Calculated properties

| crystal | case | functional | remark | initial-state In 1s core-level shift (CLS) from the mean In binding energy in the defect-free film [eV] | initial-state In 1s core-level shift (CLS) from the same atom's binding energy in the pristine structure [eV] |
|---|---|---|---|---|---|
| amorphous InGaZnO4 with a low mass density of 5.53 g cm⁻³ | In atom (bonded to 4 O; to 5 O without the defect; 2.55 Å from the defect) at an O vacancy holding one H (charge +1; as H on metal; the missing O was bonded to 3 In and 1 Ga; nearest metals Ga at 1.9 Å, In at 2.3 Å, In at 2.4 Å, In at 2.5 Å and In at 3.0 Å) | DFT-r2SCAN | not checked against measurements; a learned potential made the glass; without the cell's charged background, about 0.2 eV higher per unit of positive charge; with the core hole its sign may differ | 0.57 | 0.43 |